{"compound": "elementary step *NH → *H + *N on the Si-terminated (10-12) surface of TaSi2", "method": "harmonic transition-state theory on optB88-vdW//rev-vdW-DF2", "remark": "the same calculation in rev-vdW-DF2 missed its lab check on barriers; the surface itself rearranges", "log10 kf(200 °C) in s⁻¹": -1.3, "log10 kf(300 °C) in s⁻¹": 1.3, "log10 kf(400 °C) in s⁻¹": 3.1, "log10 of the reverse rate coefficient in s⁻¹ per surface site at 300 °C, for unit coverages of the reacting species": 2.1}